Calculated properties

Q: What does PBEsol (partly with r2SCAN force constants) + T-matrix and Boltzmann transport give for Fe at the Ga position (Fe_Ga) in indium gallium zinc oxide (#160) (ordered model, q = +1, spin moment 4 μB, without phonon-carrier scattering, n_def = 1×10²⁰ cm⁻³) (remark: the same calculation in r2SCAN missed its lab check on dopants that give free carriers; the defect's scattering is probably a little low; leaves out scattering by the defect's spin or reorientation; the change in the bonds probably reaches beyond the atoms calculated; the real, disordered material conducts heat much less well)?
A: The ⟨τph-def⁻¹⟩ at 1.5 THz (IFC perturbation only) is 0.30 ns⁻¹.